Calculated properties

| compound | space group | system | method | remark | result | measured |
|---|---|---|---|---|---|---|
| O₁₁SrTa₄ | P6₃22 | - | SG4 | - | computed max. energy gap near E_F 3.603 eV; computed occupied-unoccupied gap 3.603 eV | - |
| 2H-MoS₂ | - | - | RS-DDH | - | computed max. energy gap near E_F 1.335 eV; computed occupied-unoccupied gap 1.335 eV | - |
| B₂Ga₃P₅ | R3m | In substituting for Ga (In_Ga) (site 3 of 3), 1/9 substitution | r2SCAN meta-GGA | - | computed max. energy gap near E_F 0.734 eV; computed occupied-unoccupied gap 0.734 eV | - |
| FInMoO₄ | C2/m | - | DFT-LDA | - | computed max. energy gap near E_F 3.819 eV; computed occupied-unoccupied gap 3.819 eV | - |
| B-type O₃Y₂ | - | Sr substituting for Y (Sr_Y) (site 2 of 3), 1/12 substitution | PBEsol0 | - | computed max. energy gap near E_F 3.720 eV; computed occupied-unoccupied gap 2.478 eV; net μ_spin per cell 1 μ_B; largest atomic spin magnetic moment 0.530 μ_B | undoped O3Y2 (Ia-3): band gap = 5.6 eV (approximate) |
| rubidium polyphosphate | P2$_{1}$/c | K replacing Rb, 1 in 8 | DFT-LDA | - | computed max. energy gap near E_F 4.980 eV; computed occupied-unoccupied gap 4.980 eV | - |
| AgCl₂K₅O₂ | Cmmm | neutral missing K atom (v_K) (13-fold site), supercell size: 30 atoms | HSE06 hybrid DFT | - | computed max. energy gap near E_F 2.753 eV; net μ_spin per cell 1 μ_B; largest atomic spin magnetic moment 0.230 μ_B | - |
| Al₄GeO₁₀Ti | Amm2 | neutral missing Al atom (v_Al) (site 2 of 2), supercell size: 48 atoms | DFT (PBEsol) | doubtful | computed max. energy gap near E_F 2.486 eV | - |
| La₂Ni₂O₅ | C2/c | Au substituting for Ni (Au_Ni) (6-fold site), 1/8 substitution | r²SCAN+rVV10 | doubtful | computed max. energy gap near E_F 0.407 eV | - |
| LiGaSi2O6 | C2/c | Bi substituting for Si, 1 in 8 | HSE06 hybrid DFT | - | computed max. energy gap near E_F 2.948 eV; computed occupied-unoccupied gap 1.535 eV; net μ_spin per cell 1 μ_B; largest atomic spin magnetic moment 0.266 μ_B | - |
| CdMgS₃Zn | Cm | neutral Mg antisite on the Cd site (Mg_Cd), supercell size: 36 atoms | HSE06 hybrid DFT | - | computed max. energy gap near E_F 3.247 eV; computed occupied-unoccupied gap 3.247 eV | - |
| La4N2Se3 | C2/c | - | r²SCAN+D3(BJ)-ATM | - | computed max. energy gap near E_F 1.931 eV; computed occupied-unoccupied gap 1.931 eV | - |
| Ag₂KPSe₄ | I4̄2m | - | r2SCAN meta-GGA | - | computed max. energy gap near E_F 0.759 eV; computed occupied-unoccupied gap 0.759 eV | - |
| KNaTa2O6 | Amm2 | Sn substituting for Ta, 1 in 6 | HSE06 hybrid DFT | doubtful: the k-mesh, or the interpolation on it, may be too coarse | computed max. energy gap near E_F 3.117 eV; net μ_spin per cell 1 μ_B; largest atomic spin magnetic moment 0.082 μ_B | - |
| SrYAgSe3 | C2/m | - | N12-SX | - | computed max. energy gap near E_F 1.529 eV; computed occupied-unoccupied gap 1.529 eV | - |
| InS₃Sc | - | La substituting for Sc (La_Sc) in a sheet, 1/4 substitution | DFT (PBEsol) | - | computed max. energy gap near E_F 1.877 eV; computed occupied-unoccupied gap 1.877 eV | - |
| HgMg₂Te₄Zn | Pm | neutral missing Te atom (v_Te) (next to 1 Hg and 3 Mg), supercell size: 32 atoms | r2SCAN meta-GGA | - | computed max. energy gap near E_F 1.370 eV; computed occupied-unoccupied gap 1.370 eV | - |
| Al₂AsGa₂P₃ | Pm | neutral missing As atom (v_As), supercell size: 32 atoms | HSE06 hybrid DFT | - | computed max. energy gap near E_F 0.882 eV; computed occupied-unoccupied gap 0.243 eV; net μ_spin per cell 0.999 μ_B; largest atomic spin magnetic moment 0.169 μ_B | - |
| GeS₂ | P4₂/nmc | - | PBEsol+SOC | - | computed max. energy gap near E_F 1.102 eV; computed occupied-unoccupied gap 1.102 eV | GeS2 (amorphous): optical gap = 3.07 eV (298 K, Tauc gap) |
| AgScSe₂ | R3m | - | HSE06 hybrid DFT | - | computed max. energy gap near E_F 1.770 eV; computed occupied-unoccupied gap 1.770 eV | - |
| Mg₂MnO₆Pb | R3 | Ta substituting for Pb (Ta_Pb), 1/4 substitution | r²SCAN+rVV10 | - | computed max. energy gap near E_F 1.600 eV; computed occupied-unoccupied gap 0.000 eV | - |
| ClN₃Pb | P2₁/m | neutral missing N atom (v_N) (site 1 of 3), supercell size: 40 atoms | DFT (PBEsol) | - | computed max. energy gap near E_F 2.403 eV; computed occupied-unoccupied gap 0.000 eV | - |
| RbSbSr | P4/nmm | - | HSE06 hybrid DFT | - | computed max. energy gap near E_F 1.821 eV; computed occupied-unoccupied gap 1.821 eV | - |
| AgBiSnS4 | Imma | Ti substituting for Sn, 1 in 4 | HSE06 hybrid DFT | - | computed max. energy gap near E_F 0.770 eV; computed occupied-unoccupied gap 0.770 eV | - |
| CdZn7S8 | Pm | As substituting for S (site 6 of 8), 1 in 16 | HSE06 hybrid DFT | doubtful: differences from other cells or methods may come from unequal k-meshes, smearings or other settings | computed max. energy gap near E_F 1.445 eV | - |
| defect chalcopyrite Al₂HgS₄ | - | - | DD-r²SCANH | - | computed max. energy gap near E_F 3.686 eV; computed occupied-unoccupied gap 3.686 eV | - |
| As₅Ga₃In₅P₃ | Pmm2 | neutral As antisite on the In site (As_In) (next to 2 As and 2 P), supercell size: 32 atoms | B3LYP | - | computed max. energy gap near E_F 0.577 eV; computed occupied-unoccupied gap 0.577 eV | - |
| AsCa₄NTe | Cmcm | - | HSE06 hybrid DFT | - | computed max. energy gap near E_F 1.526 eV; computed occupied-unoccupied gap 1.526 eV | - |
| Hf3SnS4Se4 | P3m1 | - | OFR2 | - | computed max. energy gap near E_F 0.741 eV; computed occupied-unoccupied gap 0.741 eV | - |
| chalcopyrite AlCuSe₂ | - | Mn substituting for Al (Mn_Al), 1/8 substitution | HSE06 hybrid DFT | - | computed max. energy gap near E_F 1.901 eV; computed occupied-unoccupied gap 0.000 eV; net μ_spin per cell 4 μ_B; largest atomic spin magnetic moment 4.417 μ_B | undoped AlCuSe2 (chalcopyrite, I-42d): band gap = 2.71 eV |
| silver tetracyanoborate | P-43m | Zn replacing B, 1 in 4 | DFT (PBEsol) | - | computed max. energy gap near E_F 3.967 eV; computed occupied-unoccupied gap 0.000 eV | - |
| Cu₂Ga₂Se₃Te | C2 | - | HSE06 hybrid DFT | - | computed max. energy gap near E_F 1.344 eV; computed occupied-unoccupied gap 1.344 eV | - |